At the r²SCAN+U level, K₂NiPuO₆ (space group I4/mmm) shows a magnitude of the Ni spin magnetic moment with spin-orbit coupling of 1.16 μB, a magnitude of the Pu spin magnetic moment with spin-orbit coupling of 1.12 μB and a spin contribution to the total magnetic moment with SOC of 2.01 μB per formula unit.
At the r²SCAN+U level, FrCoPO4 (space group Pna21) shows a magnitude of the Co spin magnetic moment with spin-orbit coupling of 2.51 μB.
According to r2SCAN, RuRh₂Pt₆ (space group C2/m) has a magnitude of the Ru spin magnetic moment with spin-orbit coupling of 0.68 μB and a magnitude of the Rh spin magnetic moment with spin-orbit coupling of 0.13 μB.
At the r2SCAN level, Ca2NpTaN5 (space group Cmc21) shows a magnitude of the Np spin magnetic moment with spin-orbit coupling of 1.01 μB.
According to r²SCAN+U, SrFePuO₆ (space group P-31c) has a magnitude of the Fe spin magnetic moment with spin-orbit coupling of 3.96 μB, a magnitude of the Pu spin magnetic moment with spin-orbit coupling of 1.10 μB and a spin contribution to the total magnetic moment with SOC of 5.95 μB per formula unit.
According to r²SCAN+rVV10, TlAgInCl₆ (space group C2) has a magnitude of the Ag spin magnetic moment with spin-orbit coupling of 0.36 μB.
At the r²SCAN+U level, Rb2PuO4 (space group I4/mmm) shows a magnitude of the Pu spin magnetic moment with spin-orbit coupling of 1.70 μB.
At the r2SCAN level, Tl₂MnTe₃O₁₂ (space group R-3m) shows a magnitude of the Mn spin magnetic moment with spin-orbit coupling of 2.45 μB.
According to r²SCAN+U, Tl₂NpI₂Br₄ (space group C2/m) has a magnitude of the Np spin magnetic moment with spin-orbit coupling of 2.87 μB and a spin contribution to the total magnetic moment with SOC of 2.89 μB per formula unit.
At the r2SCAN level, Li₅IrO₅ (space group C2/m) shows a magnitude of the Ir spin magnetic moment with spin-orbit coupling of 0.77 μB.
At the r2SCAN level, Am₂O₂(CO₃) (space group Cmcm) shows a magnitude of the Am spin magnetic moment with spin-orbit coupling of 5.24 μB and a spin contribution to the total magnetic moment with SOC of 11.69 μB per formula unit.
According to r2SCAN, USiPO (space group Pmc2₁) has a magnitude of the U spin magnetic moment with spin-orbit coupling of 1.97 μB.